Computed values

compound  symmetry  case  measured  theory  remark  result
LiNbO3-type ZnSnO₃  -  H_{O} center, 1 in 24  undoped ZnSnO3 (R3c): band gap 3.4 eV  HSE  -  theoretical largest energy gap near the Fermi level 3.215 eV; theoretical E_LUMO − E_HOMO 0.000 eV
Fe₃PdNi₄  Pmma, #51  Co_{Fe} center (site 3 of 3), 1 in 12  -  r2SCAN+rVV10  -  DOS near E_F (about ±0.4 eV) 0.661 states/eV per atom; spin polarization near E_F -58.62 %; total magnetic moment per cell 47.24 μ_B; maximum spin magnetic moment on a single atom 3.195 μ_B
FeB₂  -  thin film exposing the (101̄0) face, about 10 Å thick, with Mn for the outermost Fe  -  DFT-LDA  doubtful  vacuum work function 4.88 eV
La2Fe2Al2C  C2/m  (010) surface, 4.2 Å film  -  r²SCAN  -  vacuum work function 3.29 eV
Zr4ZnO2  P21/m  neutral Zn interstitial, 28-atom cell, from the pure elements  -  GGA-PBEsol  -  energy of formation 3.98 eV
ordered Sn₁.₂₅Ge₀.₂₅Si₀.₅C  P1, #1  -  -  GGA-PBEsol  -  formation energy from the elements 0.59 eV per atom
Ti6InBi  Amm2  -  -  BEEF-vdW  -  DOS near E_F (about ±0.4 eV) 1.336 states/eV per atom
BaPt₂P₃  P2₁/c, #14  Co_{Pt} center (site 1 of 3), 1 in 8  -  TPSSh  doubtful: a hybrid seldom loses a moment, so this one has probably kept a false state from its start  theoretical E_LUMO − E_HOMO 0.000 eV; total magnetic moment per cell 0.003 μ_B; maximum spin magnetic moment on a single atom 0.012 μ_B
ordered GeTe₀.₇₅Se₀.₂₅  Pm3̄m, #221  -  -  r2SCAN+rVV10  doubtful: the cell and its end members may not have kept one structure  enthalpy of mixing ΔH_mix from the Fm3̄m end members GeTe and GeSe 25.04 meV per atom
TlGeSbBr₆  P312, #149  -  -  r2SCAN+SOC  doubtful  electron effective mass 0.60 mₑ
Hf₂GaN  R3m, #160  Ga_{Hf}⁰ center (site 1 of 2), 28-atom cell, from the pure elements  -  r2SCAN+SOC  -  energy of formation 2.78 eV
SnGe₄C  Cm, #8  In_{Ge} center (next to 1 C), 12.5% In  -  r²SCAN  -  DOS near E_F (about ±0.4 eV) 0.159 states/eV per atom